First-principles data

According to r²SCAN+rVV10, ReCuAl intermetallic [P4/nmm, no. 129] has a magnetic moment of 0.00 μB/atom.
According to r²SCAN+rVV10, Rb2TeBr2Cl4 [I4/m] has a magnetic moment of 0.00 μB/atom.
At the DFT-r2SCAN level, thallium barium lanthanum fluoride (TlBaLaF$_6$) [P$\bar{6}$, no. 174] shows a magnetic moment of 0.00 μB/atom.
According to DFT-r2SCAN, LaW3O9 [P-3m1] has a magnetic moment of 0.00 μB/atom.